With RPBE//r2SCAN+rVV10, we obtain for the ligand transfer F* + NbCl5 → Cl* + NbFCl4, which hands Cl to a top Al atom (originally bonded to 6 F) on α-AlF3(01-12) at its sixfold site (1.92 nm² cell) (remark: not checked against measurements) an energy of the most strongly bound state found (relative to the separated reactants) of -0.31 eV and a reaction energy (from the most strongly bound state found to the separated products) of 0.47 eV.
With HSE06-D3(BJ)//r2SCAN+rVV10, we obtain for the ligand transfer F* + BCl3 → Cl* + BFCl2, which hands Cl to a top Ca atom (originally bonded to 7 F) on CaF2(111) (1.52 nm² cell) (remark: not checked against measurements) an energy of the most strongly bound state found (relative to the separated reactants) of -2.24 eV and a reaction energy (from the most strongly bound state found to the separated products) of 1.37 eV.